Calculated properties

Q: What does r2SCAN meta-GGA give for Li2ZrN2 in P-3m1?
A: The avg. Bader vol. (Li) is 3.0 Å3, the avg. Bader vol. (Zr) is 10.8 Å3 and the avg. Bader vol. (N) is 16.9 Å3.

Task: estimate the r2SCAN+rVV10 result for RbAuBr3 in C2/m, No. 12.
Answer: shear modulus of elasticity 5.9 GPa, Young's modulus 15.9 GPa, Poisson ratio 0.35, ρ 5.35 g cm⁻³, bulk modulus 17.7 GPa and universal anisotropy 4.4

Q: What does r2SCAN meta-GGA give for Ta5Nb4Mo in P4/mmm, No. 123?
A: The Re ε_r at 633 nm wavelength is -2.8 and the dielectric loss factor ε″ at 633 nm wavelength is 14.

Q: What does r2SCAN meta-GGA give for Y5Ru4In in P4/mmm, No. 123?
A: The λ at the reflectance dip is 480 nm and the R at the reflectance dip is 37 %.